Calculated properties

compound & case & method & remark & Al 2p3/2 BE (vs. E$_{vac}$ of the adsorbate-free surface, one-point calibration to experiment) [eV] \\
\hline
hydroxylated α-Al$_2$O$_3$(0001) surface with 15.3 bridging OH groups per nm² & surface Al atom (bonded to 5 O; 1.4 Å below the adsorbate-free surface's top heavy atom) beside intact adsorbed PF5, 0.73 nm⁻² coverage & PBEsol ΔSCF on r2SCAN+rVV10 geometries & its lab check passed, but had no case like this; its calibration, in a metal, may not carry over; at best metastable, as a reacted form is lower; a bond of the surface opens & 77.83 \\